Simulation summary

We ran r2SCAN+rVV10 on one Y atom on free-standing monolayer h-BN with a V_B + 3 O complex (single B vacancy, 3 rim atoms replaced by O) (TS for passing through the sheet) and found that its d_⊥ from the sheet mid-plane is 0.61 Å, its net Bader charge of Y is 1.55 e, its Hirshfeld magnetic moment of Y is 0.78 μ_B, its total spin moment M_tot is 1 μ_B, its nearest-neighbor Y–N distance is 2.21 Å and its nearest-neighbor Y–O distance is 2.24 Å. When the reaction cyclo[CH(SiH3)CHCHCHCH]* → cyclo[CH(SiH2)CHCHCHCH]* + H* on Si-terminated PtSi(011) (axes b < a < c) is calculated with harmonic transition-state theory on RPBE//rev-vdW-DF2 (remark: DFT didn't follow the whole path), the log₁₀ of the forward rate constant k_f (s⁻¹) at 200 °C is 3.8, the log₁₀ of the forward rate constant k_f (s⁻¹) at 300 °C is 5.2, the log₁₀ of the forward rate constant k_f (s⁻¹) at 400 °C is 6.2, the log10 of the site-normalized backward rate constant in s⁻¹ at unit coverages, 300 °C is 0.5 and the log10 of the reactive sticking probability at 300 °C is -5.5. We ran DFT-r2SCAN on a Ga atom (bonded to 4 O at 1.83 to 1.90 Å) (the higher in coupling of 2 such) in amorphous mixed oxide of indium, gallium and zinc in the atomic proportions 1:1:2 (non-defective cell, melt-quench realization 5) (remark: such values missed their lab check; a learned potential made the glass; the sign means little, as η is near 1) and found that its ⁷¹Ga NMR quadrupolar coupling parameter C_Q is 11.0 MHz and its asymmetry η_Q of the quadrupole coupling tensor is 0.91. When Tc incorporated on the Ga sublattice in GaP (net magnetization 1 μB (q = +1), 0 μB (q = 0)) is calculated with DFT-HSE06 (remark: such values missed their lab check), the PL FWHM (0 K, electron capture, initial charge +1) is 0.13 eV. We ran rev-vdW-DF2 on SiCl3* → SiCl2* + Cl* on the Si-terminated CoSi2(111) surface (remark: not checked against measurements) and found that its ΔE_r (each adsorbed species calculated separately) is 0.09 eV. We ran CCSD(T)//PBE0-D3(BJ) on the gas-phase reaction cyclo[C(CH2CH3)(SiH3)CHCHCHCH] → cyclo[CH(CH2CH3)CHCHCHCH] + SiH2 (remark: the same calculation in ωB97M-V missed its lab check on main-group barriers) and found that its activation enthalpy at 298 K (one step) is 278.4 kJ mol⁻¹. When an O atom (bonded to 1 In, 1 Ga and 1 Zn at 1.84 to 2.14 Å) in low-density amorphous InGaZnO4 (4.75 g/cm³) (non-defective cell, melt-quench realization 8) is calculated with r2SCAN with semicore states (remark: such values missed their lab check; a learned potential made the glass), the ¹⁷O QCC (C_Q) is 5.82 MHz. We ran PBE0-D3(BJ)//ωB97X-D3(BJ) on the loss of H⁻ from SnH2Br on gas-phase electron attachment to leave neutral SnHBr (remark: not checked against measurements) and found that its thermochemical reaction threshold ΔE(0 K) is 1.00 eV. When a free-standing (111) film of 5 cation layers cut from polar orthorhombic (Pca21) HfO2 (polar axis c, with 1 × (F⁻ added on the positive face and O replaced by F on the negative face) per 45 Å² cell) is calculated with r2SCAN+rVV10 (remark: not checked against measurements), the average metal–oxygen bond distance for O bonded to 4 cations at the negatively poled surface is 2.17 Å and the average Bader charge of O bonded to 4 cations at the negative polar face is -1.33 e. When a free pair of neutral boron and gallium atoms (lowest potential curve found, separated-atom asymptote set to zero) is calculated with scalar-relativistic LDA (remark: not checked against measurements), the pair interaction energy at an interatomic distance of 1.4 Å is 2.326 eV, the pair interaction energy at an interatomic distance of 1.5 Å is 0.204 eV, the pair interaction energy at an interatomic distance of 1.6 Å is -1.158 eV and the pair interaction energy at an interatomic distance of 1.8 Å is -2.452 eV. We ran r2SCAN+rVV10 on the restructured bare (010) surface of β-Ga2O3 following adsorption of 5.1 molecules of HBr per square nanometer (1.37 nm² supercell) (remark: a rebuilt layer, which a real surface needn't reach; from a provisional projection) and found that its mean H-O ICOHP for added H bonded to 1 O is -8.84 eV and its ⟨ICOBI⟩(H–O), added H, CN_O = 1 is 0.74. We ran rev-vdW-DF2 on the band of the Si-N stretch of NH2 bonded to Si (mixed with the motion of the slab's own bonds; one mode per cell) at the reacting site before the step N-H* + SiMe3(NMe2) → N-SiMe3* + HNMe2 on (101) surface of α-cristobalite SiO2 with 4.9 NH2 groups per nm² (1.6 nm² surface cell) (remark: not checked against measurements; one of several forms of this termination) and found that its IR intensity per cell with the field normal to the surface is 48 km/mol. We ran DFT-HSE06 on Cu in an interstitial position in corundum (Al2O3) (defect charge 0, electron spin 1/2, point symmetry ~C1) (remark: this charge is never the stable one) and found that its net spin magnetization summed over all Al sites is 0.29 electrons, its net spin magnetization summed over all Cu sites is 0.23 electrons and its net spin magnetization summed over all O sites is 0.47 electrons. We ran PW6B95-D3(BJ)//ωB97X-D3(BJ) on the reactant complex of the gas-phase reaction Si(CH3)2(N(CH3)2)2 + Si(OH)(CH3)(OSiH3)2 → Si(CH3)(OSiH3)2(OSi(CH3)2(N(CH3)2)) + HN(CH3)2 (singlet; second reactant: a molecular model of a silanol beside a methyl; surface modeled: a low-k organosilicate) (remark: not checked against measurements) and found that its H − H(separated reactants) at 298 K is -45.7 kJ mol⁻¹. We ran transition-state theory with Eckart tunneling on ωB97M-V//ωB97X-D3(BJ) on TaF5 + Si2Cl6 → Ta(SiCl3)F4 + SiCl3F (silylation, gas phase) (remark: not checked against measurements) and found that its log₁₀ reaction probability per collision (100 °C, high-pressure limit) is -22.9, its log₁₀ reaction probability per collision (200 °C, high-pressure limit) is -19.3, its log₁₀ reaction probability per collision (300 °C, high-pressure limit) is -16.9 and its log₁₀ reaction probability per collision (400 °C, high-pressure limit) is -15.2. We ran HSE06 on r2SCAN+rVV10 geometries on an unsupported 6-cation-layer ZrO2 (011) slab cleaved from the monoclinic P21/c phase (without adsorbed species) (remark: not checked against measurements; the k-mesh can miss a band edge) and found that its mean ionization potential (IP) of the top and bottom surfaces is 6.97 eV, its χ (mean of both faces) is 1.69 eV and its calculated band gap (counting any surface states) is 5.28 eV.